compound	space group	functional	theoretical band gap [eV]
SnNi2SeS2	C2/m	r2SCAN-L	0.00